Simulation summary

Cs3SeI (Pnma) | r²SCAN+rVV10 | weight loss as iodine in the first decomposition step: 21.0 %
Sr3PtI4 (P6_3/m) | r²SCAN+rVV10 | weight loss as iodine in the first decomposition step: 13.1 %
ThZr2I6 (P6_3/mcm) | r²SCAN+rVV10 | weight loss as iodine in the first decomposition step: 32.4 %
Mg2ZrI6 (P2_1/m) | r²SCAN+rVV10 | weight loss as iodine in the first decomposition step: 28.2 %